DFT results

Sn$_{3}$S$_{13}$ [Cm], metal: Li, role: cathode
functional: r²SCAN+rVV10
mean discharge potential against lithium with a lower cut-off of 1.5 V: 2.09 V
specific capacity for lithium down to 1.5 V: 902 mAh/g
ΔV/V$_{0}$ after Li uptake to a lower cutoff of 1.5 V: 78 %

LiTiOF$_{3}$ [P1], metal: Li, role: cathode
functional: r2SCAN
mean discharge potential against lithium with a lower cut-off of 1.5 V: 1.93 V
specific capacity for lithium down to 1.5 V: 419 mAh/g
ΔV/V$_{0}$ after Li uptake to a lower cutoff of 1.5 V: -13 %

CsVF$_{4}$ [Pmmn]
functional: r²SCAN+U
mean discharge potential against lithium with a lower cut-off of 1.5 V: 1.83 V
specific capacity for lithium down to 1.5 V: 309 mAh/g
ΔV/V$_{0}$ after Li uptake to a lower cutoff of 1.5 V: 17 %

CuPO4 [C2/c]
functional: vdW-DF3-opt2
mean discharge potential against lithium with a lower cut-off of 1.5 V: 3.68 V
specific capacity for lithium down to 1.5 V: 507 mAh/g
maximum relative contribution of copper reduction to the capacity: 100 %

LiCuPO$_{4}$ [I-4]
functional: vdW-DF3-opt2
mean discharge potential against lithium with a lower cut-off of 1.5 V: 3.41 V
specific capacity for lithium down to 1.5 V: 324 mAh/g
maximum relative contribution of copper reduction to the capacity: 100 %

BiMgF$_{7}$ [Imma]
functional: r2SCAN
mean discharge potential against lithium with a lower cut-off of 1.5 V: 3.99 V
specific capacity for lithium down to 1.5 V: 366 mAh/g
ΔV/V$_{0}$ after Li uptake to a lower cutoff of 1.5 V: 1 %

potassium hexafluorovanadate(V) [R-3]
functional: r²SCAN+U
mean discharge potential against lithium with a lower cut-off of 1.5 V: 2.76 V
specific capacity for lithium down to 1.5 V: 657 mAh/g
ΔV/V$_{0}$ after Li uptake to a lower cutoff of 1.5 V: 17 %

KCu$_{4}$MgV$_{3}$O$_{13}$ [P2$_{1}$/m]
functional: r2SCAN
mean discharge potential against lithium with a lower cut-off of 1.5 V: 2.96 V
specific capacity for lithium down to 1.5 V: 316 mAh/g
ΔV/V$_{0}$ after Li uptake to a lower cutoff of 1.5 V: 27 %
maximum relative contribution of copper reduction to the capacity: 100 %

PbZrF$_{8}$ [Pc], metal: Li, role: cathode
functional: r2SCAN
mean discharge potential against lithium with a lower cut-off of 1.5 V: 3.87 V
specific capacity for lithium down to 1.5 V: 238 mAh/g
ΔV/V$_{0}$ after Li uptake to a lower cutoff of 1.5 V: 29 %

copper metasilicate [Pmma]
functional: r2SCAN
mean discharge potential against lithium with a lower cut-off of 1.5 V: 2.91 V
specific capacity for lithium down to 1.5 V: 384 mAh/g
ΔV/V$_{0}$ after Li uptake to a lower cutoff of 1.5 V: 20 %
maximum relative contribution of copper reduction to the capacity: 100 %

α-bismuth triborate [C2]
functional: r2SCAN
mean discharge potential against lithium with a lower cut-off of 1.5 V: 2.56 V
specific capacity for lithium down to 1.5 V: 238 mAh/g
ΔV/V$_{0}$ after Li uptake to a lower cutoff of 1.5 V: 7 %

Cu$_{2}$Mg(PO$_{4}$)$_{2}$ [P1]
functional: r2SCAN
mean discharge potential against lithium with a lower cut-off of 1.5 V: 2.93 V
specific capacity for lithium down to 1.5 V: 412 mAh/g
ΔV/V$_{0}$ after Li uptake to a lower cutoff of 1.5 V: 26 %
maximum relative contribution of copper reduction to the capacity: 76 %